Computed values

## Si(100)-(2×1):H with one H bonded to each Si of every dimer, loss peak (mostly the Si-H stretch of SiH bonded to three Si) in the infrared difference spectrum (after less before, reacting groups only, field normal to the surface, 20 cm-1 line width) of the step Si-H* + SiMe3Cl → Si-SiMe3* + HCl, cell covering 1.2 square nanometres
r²SCAN+rVV10 results
remark: not checked against measurements; this method's intensities are noisy on Si and Ge, and weak ones by twofold or more; the product may have lower forms
infrared intensity lost (per cell, as that of one line of the same height): 36 km/mol